Simulation summary

## Ga7Al24SbN32 [Cm]
r2SCANh results
ΔHf: -1.32 eV per atom

## bixbyite indium oxide, no spin
r2SCAN results
ΔHf: -1.85 eV per atom
expt.: In2O3 (cubic, Ia-3): formation enthalpy -925.79 kJ/mol, or -1.919 eV/atom (298.15 K)

## Sc4GeS2 [R-3m]
r2SCAN results
ΔHf: -1.41 eV per atom

## barium copper scandium sulfide (BaCuScS3) [Cmcm]
r2SCAN+rVV10 results
ΔHf: -1.92 eV per atom

## potassium barium nickel phosphide (KBaNi4P4) [P4/mmm]
r2SCAN results
ΔHf: -0.72 eV per atom

## Ba2AgScO4 [P4/mmm]
r2SCAN results
ΔHf: -2.72 eV per atom

## copper manganese telluride (Cu4MnTe4) [P-3m1]
r2SCAN+rVV10 results
ΔHf: -0.13 eV per atom

## Pt4Zn3Al [I4/mmm]
r2SCAN results
ΔHf: -0.76 eV per atom

## CaPtZn intermetallic [Pnma]
r2SCAN results
ΔHf: -0.86 eV per atom

## K3TeF7 [P4/mbm]
r2SCAN+rVV10 results
ΔHf: -2.65 eV per atom

## Bi4SeS5 [R-3m]
r2SCAN+rVV10 results
ΔHf: -0.41 eV per atom

## Rb2SiAs2 [Ibam]
HSE06 results
ΔHf: -0.51 eV per atom